LaCl3(10-10) facet, reaction La* + Cl* + Hhfac(g) → La(hfac)* + HCl(g) at a top La atom (originally bonded to 8 Cl), 1.96 nm² supercell
functional: HSE06-D3(BJ)//r2SCAN+rVV10
remark: not checked against measurements
ligand uptake energy (negative = exothermic): -0.13 eV

bare (111) facet of bixbyite-structured In2O3, reaction In(hfac)* + Hhfac(g) → In(hfac)2* + H* (on O) at a top In atom (originally bonded to 5 O), 1.78 nm² supercell
functional: HSE06-D3(BJ)//r2SCAN+rVV10
remark: not checked against measurements; a state may be metastable
ligand uptake energy (negative = exothermic): -1.47 eV

(100) surface of HfF4 with one extra HfF4 unit, reaction HfCl* + F* + HCl(g) → HfCl2* + HF(g) at the added Hf atom (originally bonded to 6 F), 1.52 nm² supercell
functional: RPBE//r2SCAN+rVV10
remark: not checked against measurements
ligand uptake energy (negative = exothermic): 0.88 eV

NiCl2(10-14) facet, reaction Ni* + dmpe(g) → Ni(dmpe)* (dmpe = 1,2-bis(dimethylphosphino)ethane) at a top Ni atom (originally bonded to 5 Cl), 1.44 nm² supercell
functional: RPBE//r2SCAN+rVV10
remark: not checked against measurements
ligand uptake energy (negative = exothermic): -1.15 eV

α-AlF3(11-20), reaction Al* + F* + HCl(g) → AlCl* + HF(g) at a top Al atom (originally bonded to 5 F), 1.39 nm² cell
functional: RPBE//r2SCAN+rVV10
remark: not checked against measurements
ligand uptake energy (negative = exothermic): 0.37 eV

(01-12) surface of GaF3 with one extra GaF3 unit, reaction GaCl2* + F* + SiCl4(g) → GaCl3* + SiFCl3(g) at the added Ga atom (originally bonded to 6 F), 2.01 nm² supercell
functional: ωB97M-V//r2SCAN+rVV10
remark: not checked against measurements
ligand uptake energy (negative = exothermic): -0.57 eV

bare MgO(100), reaction Mg(tfac)* + Htfac(g) → Mg(tfac)2* + H* (on O) (tfac = trifluoroacetylacetonate) at a top Mg atom (originally bonded to 5 O), 1.41 nm² cell
functional: RPBE//r2SCAN+rVV10
remark: not checked against measurements; a state may be metastable; crowded by its periodic images
ligand uptake energy (negative = exothermic): -0.29 eV

clean MnO(100) surface, reaction Mn* + Hacac(g) → Mn(acac)* + H* (on O) at a top Mn atom (originally bonded to 5 O), 1.35 nm² supercell
functional: ωB97M-V//r2SCAN+rVV10
remark: not checked against measurements
ligand uptake energy (negative = exothermic): -1.40 eV

δ-ZnCl2(100), reaction Zn* + Cl* + H(Me2amd)(g) → Zn(Me2amd)* + HCl(g) (Me2amd = N,N'-dimethylacetamidinate) at a top Zn atom (originally bonded to 4 Cl), 1.82 nm² cell
functional: RPBE//r2SCAN+rVV10
remark: not checked against measurements
ligand uptake energy (negative = exothermic): 1.02 eV

SrF2(111) facet, reaction Sr(acac)* + F* + Hacac(g) → Sr(acac)2* + HF(g) at a top Sr atom (originally bonded to 7 F), 1.29 nm² supercell
functional: ωB97M-V//r2SCAN+rVV10
remark: not checked against measurements; crowded by its periodic images
ligand uptake energy (negative = exothermic): 0.13 eV

fluorinated m-HfO2(-111) with 18.3 F/nm², reaction Hf* + F* + Hdmae(g) → Hf(dmae)* + HF(g) (dmae = 2-dimethylaminoethoxide) at a top Hf atom (originally bonded to already come out onto the surface, 6.3 Å from its site, and has 6 F), after surface restructuring, in a cell of 1.31 nm²
functional: r2SCAN+rVV10
remark: not checked against measurements; the surface has many rebuilt forms, and lower ones may exist; the surface is metastable, as it has a lower form
ligand uptake energy (negative = exothermic): -0.85 eV

PbF2 (β polymorph), (111) surface, reaction Pb* + F* + Hacac(g) → Pb(acac)* + HF(g) at a top Pb atom (originally bonded to 7 F), 1.35 nm² supercell
functional: RPBE//r2SCAN+rVV10
remark: not checked against measurements
ligand uptake energy (negative = exothermic): 1.62 eV

MgF2(110) facet, reaction Mg* + F* + SiCl4(g) → MgCl* + SiFCl3(g) at a top Mg atom (originally bonded to 5 F), 1.58 nm² supercell
functional: r2SCAN+rVV10
remark: not checked against measurements; a state may be metastable
ligand uptake energy (negative = exothermic): 0.31 eV

fluorinated wurtzite ZnO(10-10), with 11.9 F per nm², reaction Zn* + F* + iPrOH(g) → Zn(OiPr)* + HF(g) at a top Zn atom (originally bonded to 4 F and 1 O), 1.34 nm² cell
functional: rev-vdW-DF2//r2SCAN+rVV10
remark: not checked against measurements; the surface is metastable, as it has a lower form
ligand uptake energy (negative = exothermic): -0.29 eV

Cu(111) with an adatom, reaction CuCl* + PEt3(g) → CuCl(PEt3)* at the added Cu atom (originally bonded to 3 Cu), 1.37 nm² cell
functional: r2SCAN+rVV10
remark: not checked against measurements
ligand uptake energy (negative = exothermic): -2.20 eV

fluorinated α-Al2O3(0001), with 15.3 F per nm², reaction Al* + F* + SiCl4(g) → AlCl* + SiFCl3(g) at a top Al atom (originally bonded to 3 O and 3 F), 1.37 nm² cell
functional: rev-vdW-DF2//r2SCAN+rVV10
remark: not checked against measurements
ligand uptake energy (negative = exothermic): 0.62 eV